First-principles data

formula; symmetry; system; functional; calculated band gap [eV]; expt.
Mg₂O₃Zn; P6₃/mmc; -; r2SCAN; 2.77; -
ordered MoS₀.₂₅Se₁.₇₅; Cm; (100) in-plane biaxial strain of +2.4%; GLLB-SC; 0.89; -
2H-SnS2; P-3m1; +1% uniaxial strain along [1-100]; HSE06; 1.86; unstrained SnS2 (P-3m1): band gap 2.2 eV (298 K, direct)
Br₄Pb; P4̄3m; -; HSE06@PBE; 1.48; -